Formula, Symmetry, System, Method, Remark, Result
cubic ScZrRuCo, F-43m, -, PBEsol, -, elastic constant C44 62.27 GPa; Poisson's ratio (Hill average) 0.317; longitudinal speed of sound in a polycrystal 5.737 km/s; transverse speed of sound in a polycrystal 2.971 km/s; elastic Debye temperature 395.0 K
monoclinic SrLaAgSe3, C2/m, "neutral vacant lanthanum site, 36-atom supercell, referenced to the pure elements", PBEsol, -, formation energy 7.00 eV
hexagonal Hf6AlAs2, P-62m, -, r2SCAN, -, formation energy -0.70 eV per atom
BaAuO2, P63/mmc, "(11-20) surface, 6.3 Å film", WC, doubtful: it includes the strain energy of another functional's geometry, surface energy 0.45 J/m²
monoclinic Cd2Hg2Mg5ZnSe10, Pm, -, PBEsol, -, density 4.974 g/cm³; mean distance to the nearest neighbour 2.568 Å; lattice constant a 7.337 Å; lattice constant b 4.236 Å; lattice constant c 17.39 Å; β of the conventional cell 98.09 °
triclinic TiCuAl2, P1, "neutral vacant copper site, 36 atoms/cell", r2SCAN, -, mean outward shift of the defect site's first shell of neighbours 0.005 Å; largest shift of a host atom 0.075 Å
Nb2Mo2O9N, P1, close pair, PBEsol, -, density of states within about 0.4 eV of the Fermi level 0.201 states/eV per atom; interaction energy of the pair (negative for attraction) -0.888 eV
(010) monoclinic ScInAlN3 surface, C2/c, d_slab = 14.0 Å, TPSS, doubtful: it includes the strain energy of another functional's geometry, surface energy 2.16 J/m²
(010) monoclinic Fe5Sn surface, C2/m, d_slab = 8.2 Å, HSE12s, doubtful: it includes the strain energy of another functional's geometry, surface energy 1.19 J/m²
(001) tetragonal NbSn2 surface, I4/mmm, d_slab = 18.5 Å, r2SCAN, -, density of states within about 0.2 eV of the Fermi level 0.449 states/eV per atom
(010) monoclinic Mg2CdZnSe4 surface, Cm, d_slab = 6.3 Å, PBEsol, -, surface energy 0.41 J/m²
LuHCl, -, "substitutional carbon on the hydrogen site in a sheet, 1 of 8 replaced", HSE06, -, calculated widest gap near the Fermi level 1.196 eV; net spin moment of the cell 1 μB; largest spin moment on one atom 0.142 μB